unsupported 6-cation-layer HfO$_2$ (010) slab cleaved from the monoclinic P21/c phase, H$_2$O uptake: 2 per 26 Å² per face
functional: r2SCAN+rVV10
remark: not checked against measurements
relative change in interlayer spacing from the bulk value for cation layers 1 and 2 (layer 1 at the surface, mean of the two faces): 0.2 %
relative change in interlayer spacing from the bulk value for cation layers 2 and 3 (layer 1 at the surface, mean of the two faces): 0.1 %
relative change in interlayer spacing from the bulk value for cation layers 3 and 4 (layer 1 at the surface, mean of the two faces): 0.0 %

unsupported 8-cation-layer ZrO$_2$ (110) slab cleaved from the monoclinic P21/c phase, NH groups replacing surface oxygen one for one, 1 per 39 Å² on each face
functional: r2SCAN+rVV10
remark: not checked against measurements
relative change in interlayer spacing from the bulk value for cation layers 1 and 2 (layer 1 at the surface, mean of the two faces): -14.9 %
relative change in interlayer spacing from the bulk value for cation layers 2 and 3 (layer 1 at the surface, mean of the two faces): 6.7 %
relative change in interlayer spacing from the bulk value for cation layers 3 and 4 (layer 1 at the surface, mean of the two faces): -4.8 %
relative change in interlayer spacing from the bulk value for cation layers 4 and 5 (layer 1 at the surface, mean of the two faces): 2.9 %

polar o-phase (Pca21) Hf$_{0.5}$Zr$_{0.5}$O$_2$ (111) film with 3 layers of metal ions and vacuum on both sides, P$_s$ along c, interleaved Hf and Zr atomic layers, each surface carrying 4 H$_2$O and the positive one donating 1 H⁺ to the negative one, counts per 45 Å² cell
functional: r2SCAN+rVV10
remark: not checked against measurements
percent change in the distance between cation planes 1 and 2 with respect to the bulk (counting from the positively polarized surface): 0.1 %
percent change in the distance between cation planes 2 and 3 with respect to the bulk (counting from the positively polarized surface): -0.3 %